First-principles data

(10-10) trigonal In<sub>2</sub>GaP<sub>2</sub>As surface [P-3m1, #164], thickness t = 9.9 Å by HSEsol => work function 4.23 eV
(100) tetragonal LaSc<sub>2</sub>Al<sub>2</sub> surface [P4/mbm, #127], thickness t = 12.8 Å by GAM => work function 3.83 eV
VRu3Ge2 [P4/mmm], (101) surface, 8.5 Å film by GGA-PBEsol => work function 4.48 eV
Nb4N5 [I4/m], (110) surface, 14.5 Å film by GGA-PBEsol => work function 3.57 eV
Y<sub>4</sub>ScSb<sub>5</sub>, thin (100)-oriented layer, t<sub>film</sub> ≈ 14 Å, surface ∥ parent {310}_cubic, outermost Y → Lu by r²SCAN => work function 4.27 eV
(001) orthorhombic Ti<sub>3</sub>Rh surface [Cmcm, #63], thickness t = 4.4 Å by rev-vdW-DF2 => work function 4.19 eV
(110) cubic Mg<sub>2</sub>AuAg surface [Fm-3m, #225], thickness t = 9.2 Å by GGA-PBEsol => work function 4.06 eV
monoclinic ZrSnS<sub>2</sub>Se<sub>2</sub> [C2/m, #12], ultrathin sheet, 1-layer-thick film by DFT-LDA (remark: doubtful) => work function 6.41 eV
(010) orthorhombic Sc<sub>2</sub>HfPd<sub>3</sub>Ge<sub>3</sub> surface [Amm2, #38], thickness t = 17.4 Å by r2SCAN+D3(BJ) => work function 3.51 eV
ScPd4Au3 [I4/mmm], (100) surface, 4.1 Å film by r²SCAN => work function 4.94 eV
RuIr [I41/amd], (110) surface, 6.7 Å film by MS-PBEl => work function 4.38 eV
(110) orthorhombic Fr<sub>2</sub>Ni<sub>3</sub>Te<sub>4</sub> surface [Fmmm, #69], thickness t = 8.6 Å by r²SCAN => work function 3.23 eV
TeSe<sub>2</sub>, phosphorus dopant on a selenium site in a sheet, 1 of 24 replaced by GGA-PBEsol => work function 5.20 eV
Mg2Pt [I4/mcm], (101) surface, 14.7 Å film by DFT-LDA => work function 4.04 eV
Mn3Co5Ni2 [P4/mmm], (110) surface, 5.2 Å film by HSE (remark: not the ground state) => work function 4.14 eV
(001) monoclinic MgPd<sub>2</sub>Ag<sub>6</sub> surface [C2/m, #12], thickness t = 6.0 Å by r²SCAN => work function 4.31 eV
monoclinic Mo<sub>2</sub>VS<sub>3</sub>Se<sub>3</sub> [Cm, #8], ultrathin sheet, 2 ML by r2SCAN+D3(BJ) (remark: doubtful) => work function 5.61 eV
(001) orthorhombic Nb<sub>6</sub>WMo<sub>5</sub> surface [Immm, #71], thickness t = 20.3 Å by r²SCAN => work function 4.51 eV
(001) cubic V<sub>4</sub>AlSe<sub>8</sub> surface [F-43m, #216], thickness t = 5.0 Å by r²SCAN (remark: doubtful: the cell's symmetry or starting geometry may have kept it from a lower structure) => work function 5.46 eV
(110) tetragonal Y<sub>4</sub>ScAu<sub>5</sub> surface [P4/mmm, #123], thickness t = 7.4 Å by HISS => work function 3.41 eV
FeCo2 [C2/m], (110) surface, 6.8 Å film by HSE => work function 4.34 eV
ScSbSe<sub>3</sub>, lead dopant on an antimony site in a sheet, 1 of 4 replaced by DFT-LDA (remark: doubtful) => work function 6.06 eV
(100) tetragonal SrPdRuGe<sub>2</sub> surface [I-4m2, #119], thickness t = 6.3 Å by r²SCAN => work function 3.80 eV
(110) cubic ScAgZn<sub>2</sub> surface [Fm-3m, #225], thickness t = 18.0 Å by DFT-LDA => work function 4.19 eV
(010) orthorhombic Sr<sub>3</sub>ZnIn surface [Cmcm, #63], thickness t = 10.8 Å by v2-sregTM => work function 2.66 eV
(010) monoclinic Hf<sub>2</sub>CoSi<sub>2</sub> surface [C2/m, #12], thickness t = 7.7 Å by GGA-PBEsol => work function 4.41 eV
Sc3Au2Cu [P4/mmm], (101) surface, 9.4 Å film by r²SCAN => work function 3.59 eV
OsO2Cl2 [I4/mmm], sheet, 1 layer by PBEsol+SOC (remark: doubtful) => work function 6.94 eV
ZrPdIn2 [Cmcm], (001) surface, 13.9 Å film by r2SCAN-L => work function 4.08 eV
(001) tetragonal Sc<sub>4</sub>TiSb<sub>5</sub> surface [I4/mmm, #139], thickness t = 14.4 Å by GGA-PBEsol => work function 4.21 eV
(110) tetragonal Mn<sub>2</sub>AlSi surface [P4/mmm, #123], thickness t = 8.1 Å by HSE (remark: doubtful) => work function 4.55 eV
(100) tetragonal Rb<sub>3</sub>O<sub>4</sub>F surface [I4/mmm, #139], thickness t = 10.1 Å by HSE => work function 4.06 eV